Within PBE0-D3(BJ) on r²SCAN+rVV10 geometries, the reaction Y-O + H2O → Y-OH + H-O of one molecule with one Y-O bond in non-crystalline Y2O3 (at one 2.27 Å bond picked for a low product and as typical, with the attacked Y bonded to 7 O, and the leaving O to 4 Y at angles of 93°, 123° and 133° to the bond) (remark: barely checked against measurements; a learned potential made the glass; other bonds change too; probably about 0.2 eV too low, to judge by coupled cluster on molecules; the search is unsure in glasses with a metal; the attacked bond doesn't fully break) is found to have a transition-state energy (relative to the free gas and the empty glass) of 0.86 eV and an activation barrier (from the molecule's lowest state beside the bond) of 0.51 eV. An O atom (bonded to 1 In, 1 Ga and 2 Zn; to 1 In, 1 Ga and 1 Zn without the defect; 2.71 Å from the defect) at an O vacancy holding one H (charge -1; as H on metal; the missing O was bonded to 1 In, 1 Ga and 2 Zn; nearest metals Ga at 1.9 Å, Zn at 2.0 Å, Zn at 2.3 Å, In at 2.9 Å and Zn at 3.5 Å) in a-In–Ga–Zn–O with cation ratio In:Ga:Zn = 1:3:6 was studied in HSE06 on r²SCAN geometries (remark: such values missed their lab check; a learned potential made the glass; it may ionize in a larger cell; metals trap two of the electrons, and in HSE06 such forms are almost never as stable as charge +1), where its quadrupole coupling C_Q of ¹⁷O equals 4.53 MHz. Within r²SCAN+rVV10//rev-vdW-DF2, the reaction Ti(NH2)Br4* → Ti(NH2)Br3* + Br* on N/Ti-terminated TiN(100) (remark: the same calculation in rev-vdW-DF2 missed its lab check) is found to have an activation barrier from the adsorbed reactant of 0.53 eV. Within CCSD(T)//ωB97X-D3(BJ), the formation of CuI⁺, CuI and 2 outgoing electrons by electron impact on gas-phase [CuI]2 (remark: not checked against measurements; includes a large, rough spin-orbit shift) is found to have a thermochemical threshold energy at 0 K of 11.31 eV. interstitial hydrogen in low-density amorphous InGaZnO4 (4.75 g/cm³) (168-atom cell, configuration 3) was studied in HISS + transition-state theory with r²SCAN prefactors (remark: a learned potential made the glass; the activation energy is too high, to judge by measurements), where its log10 of the defect's diffusivity in cm²/s (charge +1, at 100 °C) equals -25.6, its log10 of the defect's diffusivity in cm²/s (charge +1, at 200 °C) equals -20.6, its log10 of the defect's diffusivity in cm²/s (charge +1, at 300 °C) equals -17.3 and its log10 of the defect's diffusivity in cm²/s (charge +1, at 400 °C) equals -15.0. Within HSE06, zirconium atom replacing tungsten in a free-standing 2H-WSe2 monolayer (remark: the spin is unsure; such sites, shapes and spins missed their lab check) is found to have a net spin moment (charge +1) of 3 μB and a net spin moment (charge 0) of 2 μB. Within ωB97M-V//ωB97X-D3(BJ), Br atom loss from gas-phase SnH3Br⁻ to give SnH3⁻ (remark: not checked against measurements) is found to have a dissociation energy at 0 K of 2.18 eV. Within r²SCAN on an unrelaxed geometry taken from a crystal, gaseous Mo2O2Cl8 (from the crystal with space group P-1, 1 formula unit per primitive cell) is found to have an energy of the S = 1 state relative to the S = 0 state of 134 kJ/mol, an energy of the S = 2 state relative to the S = 0 state of 268 kJ/mol and an energy of the S = 3 state relative to the S = 0 state of 637 kJ/mol.